Calculated properties

Calculations on Cs$_2$LiPaSe$_4$ [P2/m] with r²SCAN+rVV10 yield an average volume of cesium atoms by Bader partitioning of 36.7 Å^3, an average volume of lithium atoms by Bader partitioning of 4.3 Å^3, an average volume of protactinium atoms by Bader partitioning of 20.4 Å^3 and an average volume of selenium atoms by Bader partitioning of 38.1 Å^3.

With r²SCAN, we obtain for MnRh$_4$Zn$_2$Sn [P4/mmm] an average volume of manganese atoms by Bader partitioning of 10.4 Å^3, an average volume of rhodium atoms by Bader partitioning of 16.9 Å^3, an average volume of zinc atoms by Bader partitioning of 10.9 Å^3 and an average volume of tin atoms by Bader partitioning of 14.3 Å^3.